* NbP [I41md], -3% biaxial strain in the (110) plane: DFT (PBE) lowest q = 0 optical phonon frequency ν_opt (minus sign if imaginary) 182.0 cm⁻¹
* BiKO6Sn2 [P4/mmm]: MACE-MPA-0 (machine-learned potential) lowest q = 0 optical phonon frequency ν_opt (minus sign if imaginary) -144.5 cm⁻¹
* trigonal Te, uniaxial strain ε = -1.5% along [1-100]: DFT-LDA lowest q = 0 optical phonon frequency ν_opt (minus sign if imaginary) 77.53 cm⁻¹
* MoSSe [P63mc], +2.25% (0001) biaxial strain: PBE+D3(BJ) lowest q = 0 optical phonon frequency ν_opt (minus sign if imaginary) 30.60 cm⁻¹, mean high-frequency relative permittivity 14.07
* InSn [P63/mmc]: MACE-MPA-0 (machine-learned potential) lowest q = 0 optical phonon frequency ν_opt (minus sign if imaginary) 61.98 cm⁻¹
* t-O2Zr: DFT (PBE) lowest q = 0 optical phonon frequency ν_opt (minus sign if imaginary) 73.71 cm⁻¹, mean high-frequency relative permittivity 5.471, long-wavelength index of refraction (isotropic average) 2.339, Δn (ne − no) -0.160; vs measured: electronic permittivity 4.9 (tetragonal, orientation average); O2Zr (phase not stated): size of the birefringence 0.07; O2Zr (tetragonal, P42/nmc): refractive index 2.05 (film, visible region, approximate)
* Ti2Ag [I4/mmm]: EAM (force field) lowest q = 0 optical phonon frequency ν_opt (minus sign if imaginary) 111.8 cm⁻¹
* TiO2-II [Pbcn], -0.5% uniaxial strain along [001]: DFT (PBEsol) lowest q = 0 optical phonon frequency ν_opt (minus sign if imaginary) 146.4 cm⁻¹
* O8Si3Sn [Immm]: r2SCAN+D3(BJ) lowest q = 0 optical phonon frequency ν_opt (minus sign if imaginary) 83.96 cm⁻¹, mean high-frequency relative permittivity 3.468, long-wavelength index of refraction (isotropic average) 1.862
* LaScRu2O6 [R3]: MACE-MPA-0 (machine-learned potential) lowest q = 0 optical phonon frequency ν_opt (minus sign if imaginary) 100.2 cm⁻¹
* CsCl-type AuCs, uniaxial strain ε = -2.4% along [001]: SevenNet-l3i5+D3(BJ) (machine-learned potential) lowest q = 0 optical phonon frequency ν_opt (minus sign if imaginary) 59.50 cm⁻¹
* Al2SeS [P-6m2], at 2 GPa: PBE+D3(BJ) lowest q = 0 optical phonon frequency ν_opt (minus sign if imaginary) 35.18 cm⁻¹, mean high-frequency relative permittivity 6.904
* CaO9Sr2Ti3 [Cmmm]: SevenNet-0 (machine-learned potential) lowest q = 0 optical phonon frequency ν_opt (minus sign if imaginary) -123.3 cm⁻¹
* CaLi2Mn3O8 [R-3m]: SevenNet-l3i5 (machine-learned potential) lowest q = 0 optical phonon frequency ν_opt (minus sign if imaginary) 70.47 cm⁻¹
* AlAsGaSb [R3m]: PET-OMat-S (machine-learned potential) lowest q = 0 optical phonon frequency ν_opt (minus sign if imaginary) 55.50 cm⁻¹
* FePdPt2 [P4/mmm], using the FePt2Ni cell parameters: DFT (PBEsol) lowest q = 0 optical phonon frequency ν_opt (minus sign if imaginary) 136.7 cm⁻¹
* Ru3Si [Fm-3m]: SevenNet-l3i5 (machine-learned potential) lowest q = 0 optical phonon frequency ν_opt (minus sign if imaginary) 65.99 cm⁻¹
* BN [P63/mmc], +2% biaxial (0001) strain at constant perpendicular cell length: vdW-DF-cx lowest q = 0 optical phonon frequency ν_opt (minus sign if imaginary) 47.66 cm⁻¹
* AlLuO3 [P3m1]: DFT (PBEsol) lowest q = 0 optical phonon frequency ν_opt (minus sign if imaginary) 128.1 cm⁻¹, mean high-frequency relative permittivity 3.906, long-wavelength index of refraction (isotropic average) 1.976, Δn (ne − no) -0.079; vs measured: AlLuO3 (Pnma): refractive index 1.94 (single crystal, at 365 nm, Ce-activated)
* CaO4Zn3 [I-42m]: DFT (PBEsol) lowest q = 0 optical phonon frequency ν_opt (minus sign if imaginary) 138.1 cm⁻¹, mean high-frequency relative permittivity 4.401, long-wavelength index of refraction (isotropic average) 2.098
* AsLiO2 [P4mm]: MACE-MPA-0+D3(BJ) (machine-learned potential) (remark: doubtful: it relaxed to a cell whose proportions differ from the given one's by over 8%) lowest q = 0 optical phonon frequency ν_opt (minus sign if imaginary) 79.83 cm⁻¹
* GeN2Zn [R-3m], +0.5% (10-10) biaxial strain: DFT (PBEsol) lowest q = 0 optical phonon frequency ν_opt (minus sign if imaginary) 77.43 cm⁻¹
* CuGaO6Sn2 [R3]: SevenNet-0 (machine-learned potential) lowest q = 0 optical phonon frequency ν_opt (minus sign if imaginary) 93.58 cm⁻¹
* 4H-CSi, +1.5% biaxial (0001) strain at constant perpendicular cell length: Tersoff (force field) lowest q = 0 optical phonon frequency ν_opt (minus sign if imaginary) 230.5 cm⁻¹